{"formula": "rhombohedral strontium monouranate", "case": "temperature: 600", "xc": "Boltzmann equation in PBEsol", "average lattice thermal conductivity at 600 K (PBEsol) [W/m·K]": 4.27}